DFT results

[MS1] Rh4Cu5 (space group I4/mmm), neutral N interstitial, 27-atom cell: density of states within about 0.4 eV of the Fermi energy = 0.930 states/eV per atom
[PBEsol] VMo (space group Pm-3m), Hf substituting for V, 1 in 16: density of states within about 0.4 eV of the Fermi energy = 0.850 states/eV per atom
[HSE06] tetragonal ScPtAg (space group P4/nmm), neutral Ag vacancy, supercell size: 24 atoms: density of states within about 0.4 eV of the Fermi energy = 0.449 states/eV per atom
[mBEEF] PdGa4Al (space group I4/mcm), neutral Ga-on-Al antisite, 24-atom cell (remark: doubtful): density of states within about 0.4 eV of the Fermi energy = 0.258 states/eV per atom